aqueous [WOCl2(OH)(H2O)2]/[WCl2(OH)2(H2O)2] couple, [WOCl2(OH)(H2O)2] + H⁺ + e⁻ ⇌ [WCl2(OH)2(H2O)2]; LC-ωPBE-D3(BJ)/SMD//B3LYP-D4 with no outer waters (remark: the same calculation in ωB97M-V/SMD missed its lab check; the method's mean absolute error on like measurements is 0.44 V); E° vs SHE -0.39 V
aqueous [NiCl4(H2O)2]⁻ + e⁻ = [NiCl4(H2O)2]²⁻; r2SCAN-D4/SMD//B3LYP-D4 with 12 explicit outer waters (remark: the method's mean absolute error on like measurements is 0.30 V; a species may have a lower form); E° vs SHE 1.64 V
reduction [Cu(C2H4NO2)(H2O)3]⁺ + e⁻ = [Cu(C2H4NO2)(H2O)] + 2 H2O in aqueous solution, ligand, in any protonation state: acetohydroxamate; r2SCAN-D4/SMD//B3LYP-D4 with 12 explicit outer waters (remark: the method's mean absolute error on like measurements is 0.30 V); E° vs SHE -0.10 V
aqueous [Co(C2O4)(H2O)4]⁺/[Co(C2O4)(H2O)4] redox couple, ligand, in any protonation state: oxalate; PBE0-D3(BJ)/SMD//B3LYP-D4 with 12 explicit outer waters (remark: the method's mean absolute error on like measurements is 0.19 V); E° vs SHE 1.78 V
aqueous half-reaction [Ce(NO3)(H2O)8]³⁺ + e⁻ ⇌ [Ce(NO3)(H2O)7]²⁺ + H2O, ligand, in any protonation state: nitrate; PBE0-D3(BJ)/SMD//B3LYP-D4 with no outer waters and a literature proton hydration energy (remark: the same calculation in ωB97M-V/SMD missed its lab check; the method's mean absolute error on like measurements is 0.38 V); E° vs SHE 2.81 V
the aqueous half-reaction [TiF2(OH)2(H2O)2] + e⁻ ⇌ [TiF2(OH)2(H2O)2]⁻; ωB97M-V/SMD//B3LYP-D4 with no outer waters and a literature proton hydration energy (remark: this method missed its lab check; the method's mean absolute error on like measurements is 0.49 V); E° vs SHE -0.74 V